Simulation summary

According to HSE06 on r2SCAN geometries, an O atom (bonded to 2 Ga and 1 Zn; 2.74 Å from the defect) at an O vacancy holding one H (charge -1; as H on metal; the missing O was bonded to 1 In, 1 Ga and 1 Zn; nearest metals Zn at 1.5 Å, Ga at 2.0 Å, In at 2.8 Å, In at 3.2 Å and Ga at 3.3 Å) in a-InGaZnO4 (cooling rate 270 K/ps) (remark: such values missed their lab check; a learned potential made the glass; it may ionize in a larger cell; metals trap two of the electrons, and in HSE06 such forms are almost never as stable as charge +1) has a nuclear quadrupole coupling constant C_Q of ¹⁷O of 6.06 MHz.